Computed values

Zr$_3$SSe$_4$Te (P3m1, trigonal), V$_\text{Te}^{×}$ center, 36-atom cell by HSE06+D3(BJ) -> density of states within about 0.4 eV of the Fermi level 0.227 states/eV per atom
SrMgAl$_4$ (P6/mmm, hexagonal), (10$\bar{1}$0) surface plane, 12.0 Å film by r2SCAN+SOC -> work function 4.18 eV
Ni$_8$ZnSi$_2$ (Immm, orthorhombic), (001) surface plane, 5.3 Å film by HSE06 -> magnetic moment 0.32 μB per atom
TiTaCu (P4/nmm, tetragonal), (100) surface plane, 9.5 Å film by r²SCAN -> density of states within about 0.2 eV of the Fermi level 0.937 states/eV per atom
Ti$_3$VAl$_2$C$_2$ (P$\bar{3}$m1, trigonal) by PBEsol -> elastic constant C33 286.1 GPa, elastic constant C44 127.8 GPa, Poisson's ratio (Hill average) 0.190
Sc$_4$PdNi$_2$Cu (R$\bar{3}$m, rhombohedral), Cd$_\text{Pd}$ center, 1 in 4 by r2SCAN+SOC -> density of states within about 0.4 eV of the Fermi level 0.664 states/eV per atom
hexagonal ditungsten trinitride, two-dimensional (2D) nanosheet, 1 layer by LDA -> theoretical band gap 0.00 eV
BaSb3 (C2/m) by HSE06 -> density of states within about 0.4 eV of the Fermi level 0.107 states/eV per atom
Mo$_3$Zn (Pm$\bar{3}$n, cubic) by r²SCAN -> density of states within about 0.4 eV of the Fermi level 0.668 states/eV per atom
Y6GaBi2 (P-62m) by HSE12 -> density of states within about 0.4 eV of the Fermi level 0.828 states/eV per atom
Pt$_2$NiCu$_9$ (P$\bar{3}$m1, trigonal), Pd$_\text{Pt}$ center, 1 in 6 by PBEsol -> lattice constant a 5.135 Å, lattice constant c 6.262 Å, mean distance from the doped site to its 12 nearest neighbours 2.575 Å, change in volume per atom -0.145 %
Cu$_2$Ga$_2$SeTe$_3$ (C2, monoclinic) by PBEsol+D3(BJ) -> theoretical widest gap near the Fermi level 0.229 eV, theoretical gap between filled and empty levels 0.229 eV